Calculated properties

compound & theory & remark & result \\
\hline
N$_2$_i molecule in a-In-Ga-Zn-O at an In:Ga:Zn atomic ratio of 4:2:3 & hybrid DFT (HSE06) & a learned potential made the glass; not checked against measurements; a lower hop is often missed; one hop doesn't show how mobile it is & standard deviation of the lowest single-hop N$_2$ migration barrier over void-adjacent sites in charge state 0 0.67 eV \\
single H$_2$ molecule in an interstitial position in amorphous InGaZnO$_4$ & DFT (r2SCAN) & a learned potential made the glass; not checked against measurements & standard deviation of the lowest single-hop H$_2$ migration barrier over void-adjacent sites in charge state 0 0.31 eV \\